DFT results

formula; functional; remark; valence offset (film less substrate) [eV]; conduction offset (film less substrate) [eV]
F-43m BAs(110) on P42/mcm AgTaF6(102); r²SCAN+rVV10 with HSE06 band edges; -; 2.64; -0.804
orthorhombic Zn₂SnO₄(001) [spinel (100)]/cubic Si(100) stack; r²SCAN+rVV10 with HSE06 band edges; -; -2.74; -1.04
monoclinic Ga₂Se₃(010)/tetragonal MgF₂(100) stack; r²SCAN+rVV10 with HSE06 band edges; -; 5.87; -1.70
trigonal BaMg₂Sb₂(0001)/tetragonal BaTiO₃(100) stack, lattice match 2; r²SCAN+rVV10 with HSE06 band edges; -; 3.20; 1.08
cubic KF(100)/tetragonal CuGaS₂(101) stack; r²SCAN+rVV10 with HSE06 band edges; -; -3.10; 3.12
P63/mmc MoTe2(0001) on Fm-3m HfO2(111); r²SCAN+rVV10 with HSE06 band edges; -; 2.21; -2.01
orthorhombic CuSbS₂(001)/tetragonal K₂HgO₂(001) stack; r²SCAN+rVV10 with HSE06 band edges; -; 0.173; -1.47
cubic K₂PdCl₆(100)/cubic BaSnO₃(100) stack, lattice match 2; r²SCAN+rVV10 with HSE06 band edges; -; -0.809; -1.26
tetragonal BaZrN₂(001)/hexagonal YCuO₂(112̄0) stack; r²SCAN+rVV10 with HSE06 band edges; -; 0.990; -0.955
R-3m RbSmO2(10-14) on C2/m As2Te3(001), fit 2; r²SCAN+rVV10 with HSE06 band edges; 4f levels left out; -1.77; 2.45
orthorhombic AlInN₂(100) [wurtzite (11-20)]/monoclinic BiO₂(100) stack; r²SCAN+rVV10 with HSE06 band edges; -; 1.16; 1.37
cubic Xe(111)/trigonal AgScSe₂(101̄0) stack; r²SCAN+rVV10 with HSE06 band edges; -; -2.65; 2.97